Q: What does transition-state theory with Eckart tunneling on CCSD(T)//ωB97X-D3(BJ) give for the homogeneous gas-phase protolytic reaction between GeH2(OCH3)2 and CH3OH producing GeH(OCH3)3 and H2 (remark: the same calculation in ωB97M-V missed its lab check on rates; its basis overbinds saddles with such heavy atoms, so the barrier is probably too low)?
A: The log₁₀ of the rate coefficient in cm³ molecule⁻¹ s⁻¹ at 100 °C in the high-pressure limit is -34.3, the log₁₀ of the rate coefficient in cm³ molecule⁻¹ s⁻¹ at 200 °C in the high-pressure limit is -30.3, the log₁₀ of the rate coefficient in cm³ molecule⁻¹ s⁻¹ at 300 °C in the high-pressure limit is -27.5 and the log₁₀ of the rate coefficient in cm³ molecule⁻¹ s⁻¹ at 400 °C in the high-pressure limit is -25.6.

Q: What does transition-state theory with Eckart tunneling on PW6B95-D3(BJ)//ωB97X-D3(BJ) give for gas-phase ligand exchange between TiH3Cl and SiH4 to form TiH4 and SiH3Cl (remark: not checked against measurements)?
A: The log₁₀ of the rate coefficient in cm³ molecule⁻¹ s⁻¹ at 100 °C in the high-pressure limit is -27.7, the log₁₀ of the rate coefficient in cm³ molecule⁻¹ s⁻¹ at 200 °C in the high-pressure limit is -23.8, the log₁₀ of the rate coefficient in cm³ molecule⁻¹ s⁻¹ at 300 °C in the high-pressure limit is -21.3 and the log₁₀ of the rate coefficient in cm³ molecule⁻¹ s⁻¹ at 400 °C in the high-pressure limit is -19.8.

Task: estimate the transition-state theory with Eckart tunneling on r2SCAN-D4//ωB97X-D3(BJ) result for the gas-phase oxidative addition Ir(acac)(cod) + CH3CH2I → Ir(C2H5)(acac)(cod)I (acac: acetylacetonate, cod: 1,5-cyclooctadiene) (remark: the same calculation in ωB97M-V missed its lab check on rates; may be far slower at low pressure; backside and radical paths weren't searched).
Answer: log₁₀ of the rate coefficient in cm³ molecule⁻¹ s⁻¹ at 100 °C in the high-pressure limit -31.0, log₁₀ of the rate coefficient in cm³ molecule⁻¹ s⁻¹ at 200 °C in the high-pressure limit -27.8, log₁₀ of the rate coefficient in cm³ molecule⁻¹ s⁻¹ at 300 °C in the high-pressure limit -25.6 and log₁₀ of the rate coefficient in cm³ molecule⁻¹ s⁻¹ at 400 °C in the high-pressure limit -24.1

Task: estimate the transition-state theory with Eckart tunneling on PW6B95-D3(BJ)//ωB97X-D3(BJ) result for the gas-phase abstraction Cu(P(CH3)3)Cp + Cl → Cu(P(CH2)(CH3)2)Cp + HCl (remark: not checked against measurements; overstated, as the saddle lies below the reactants; the pair may be trapped as a complex).
Answer: log₁₀ of the rate coefficient in cm³ molecule⁻¹ s⁻¹ at 100 °C in the high-pressure limit -9.4, log₁₀ of the rate coefficient in cm³ molecule⁻¹ s⁻¹ at 200 °C in the high-pressure limit -9.3, log₁₀ of the rate coefficient in cm³ molecule⁻¹ s⁻¹ at 300 °C in the high-pressure limit -9.3 and log₁₀ of the rate coefficient in cm³ molecule⁻¹ s⁻¹ at 400 °C in the high-pressure limit -9.3

Task: estimate the transition-state theory with Eckart tunneling on PW6B95-D3(BJ)//ωB97X-D3(BJ) result for gas-phase ligand exchange between BBr3 and TiCl4 to form BBr2Cl and TiBrCl3 (remark: not checked against measurements).
Answer: log₁₀ of the rate coefficient in cm³ molecule⁻¹ s⁻¹ at 100 °C in the high-pressure limit -19.1, log₁₀ of the rate coefficient in cm³ molecule⁻¹ s⁻¹ at 200 °C in the high-pressure limit -18.1, log₁₀ of the rate coefficient in cm³ molecule⁻¹ s⁻¹ at 300 °C in the high-pressure limit -17.5 and log₁₀ of the rate coefficient in cm³ molecule⁻¹ s⁻¹ at 400 °C in the high-pressure limit -17.1

Task: estimate the transition-state theory with Eckart tunneling on PW6B95-D3(BJ)//ωB97X-D3(BJ) result for the gas-phase oxidative addition Ir(EtCp)(CO) + CH3OH → IrH(CH3O)(EtCp)(CO) (remark: the same calculation in ωB97M-V missed its lab check on rates; needs a change of spin, so may be far slower; overstated, as the saddle lies below the reactants; may be far slower at low pressure; a path in another spin may be far faster; strong spin-orbit coupling is left out).
Answer: log10 of the high-pressure rate constant k_∞ (cm³ molecule⁻¹ s⁻¹) on the singlet potential energy surface at T = 100 °C -11.1, log10 of the high-pressure rate constant k_∞ (cm³ molecule⁻¹ s⁻¹) on the singlet potential energy surface at T = 200 °C -12.0, log10 of the high-pressure rate constant k_∞ (cm³ molecule⁻¹ s⁻¹) on the singlet potential energy surface at T = 300 °C -12.6 and log10 of the high-pressure rate constant k_∞ (cm³ molecule⁻¹ s⁻¹) on the singlet potential energy surface at T = 400 °C -13.0

Q: What does transition-state theory with Eckart tunneling on PBE0-D3(BJ)//ωB97X-D3(BJ) give for the gas-phase abstraction Cu(hfac)(vtms) + OH → Cu(Si(CH2)(CH3)2(CHCH2))(hfac) + H2O (hfac: hexafluoroacetylacetonate, vtms: vinyltrimethylsilane, SiC5H12) (remark: not checked against measurements; overstated, as the saddle lies below the reactants)?
A: The log₁₀ of the rate coefficient in cm³ molecule⁻¹ s⁻¹ at 100 °C in the high-pressure limit is -9.5, the log₁₀ of the rate coefficient in cm³ molecule⁻¹ s⁻¹ at 200 °C in the high-pressure limit is -10.2, the log₁₀ of the rate coefficient in cm³ molecule⁻¹ s⁻¹ at 300 °C in the high-pressure limit is -10.8 and the log₁₀ of the rate coefficient in cm³ molecule⁻¹ s⁻¹ at 400 °C in the high-pressure limit is -11.2.

Task: estimate the transition-state theory with Eckart tunneling on r2SCAN-D4//ωB97X-D3(BJ) result for the gas-phase protolysis Ni(CH2CHCH2)2 + CH3C(O)OH → Ni(CH2CHCH2)(CH3C(O)O) + CH3CHCH2 (remark: the same calculation in ωB97M-V missed its lab check on rates).
Answer: log₁₀ of the rate coefficient in cm³ molecule⁻¹ s⁻¹ at 100 °C in the high-pressure limit -15.7, log₁₀ of the rate coefficient in cm³ molecule⁻¹ s⁻¹ at 200 °C in the high-pressure limit -15.5, log₁₀ of the rate coefficient in cm³ molecule⁻¹ s⁻¹ at 300 °C in the high-pressure limit -15.4 and log₁₀ of the rate coefficient in cm³ molecule⁻¹ s⁻¹ at 400 °C in the high-pressure limit -15.3

Q: What does transition-state theory with Eckart tunneling on r2SCAN-D4//ωB97X-D3(BJ) give for the gas-phase addition W((CH3)3CN)2(N(CH3)2)2 + H2 → WH((CH3)3CNH)((CH3)3CN)(N(CH3)2)2 (remark: not checked against measurements; may be far slower at low pressure)?
A: The log₁₀ of the rate coefficient in cm³ molecule⁻¹ s⁻¹ at 100 °C in the high-pressure limit is -30.7, the log₁₀ of the rate coefficient in cm³ molecule⁻¹ s⁻¹ at 200 °C in the high-pressure limit is -27.1, the log₁₀ of the rate coefficient in cm³ molecule⁻¹ s⁻¹ at 300 °C in the high-pressure limit is -24.6 and the log₁₀ of the rate coefficient in cm³ molecule⁻¹ s⁻¹ at 400 °C in the high-pressure limit is -22.8.

Task: estimate the transition-state theory with Eckart tunneling on PW6B95-D3(BJ)//ωB97X-D3(BJ) result for the homogeneous gas-phase protolytic reaction between SiH2ClCH3 and H2 producing SiH3Cl and CH4 (remark: the same calculation in ωB97M-V missed its lab check on rates).
Answer: log₁₀ of the rate coefficient in cm³ molecule⁻¹ s⁻¹ at 100 °C in the high-pressure limit -50.1, log₁₀ of the rate coefficient in cm³ molecule⁻¹ s⁻¹ at 200 °C in the high-pressure limit -42.2, log₁₀ of the rate coefficient in cm³ molecule⁻¹ s⁻¹ at 300 °C in the high-pressure limit -37.0 and log₁₀ of the rate coefficient in cm³ molecule⁻¹ s⁻¹ at 400 °C in the high-pressure limit -33.3

Q: What does transition-state theory with Eckart tunneling on PW6B95-D3(BJ)//ωB97X-D3(BJ) give for the gas-phase oxidative addition Rh(acac)(cod) + CH4 → RhH(acac)(CH3)(cod) (acac: acetylacetonate, cod: 1,5-cyclooctadiene) (remark: the same calculation in ωB97M-V missed its lab check on rates; may be far slower at low pressure)?
A: The log₁₀ of the rate coefficient in cm³ molecule⁻¹ s⁻¹ at 100 °C in the high-pressure limit is -36.7, the log₁₀ of the rate coefficient in cm³ molecule⁻¹ s⁻¹ at 200 °C in the high-pressure limit is -31.6, the log₁₀ of the rate coefficient in cm³ molecule⁻¹ s⁻¹ at 300 °C in the high-pressure limit is -28.3 and the log₁₀ of the rate coefficient in cm³ molecule⁻¹ s⁻¹ at 400 °C in the high-pressure limit is -25.9.

Task: estimate the transition-state theory with Eckart tunneling on PBE0-D3(BJ)//ωB97X-D3(BJ) result for the gas-phase protolysis HfCl3I + HI → HfCl2I2 + HCl (remark: the same calculation in ωB97M-V missed its lab check on rates).
Answer: log₁₀ of the rate coefficient in cm³ molecule⁻¹ s⁻¹ at 100 °C in the high-pressure limit -16.9, log₁₀ of the rate coefficient in cm³ molecule⁻¹ s⁻¹ at 200 °C in the high-pressure limit -16.1, log₁₀ of the rate coefficient in cm³ molecule⁻¹ s⁻¹ at 300 °C in the high-pressure limit -15.5 and log₁₀ of the rate coefficient in cm³ molecule⁻¹ s⁻¹ at 400 °C in the high-pressure limit -15.1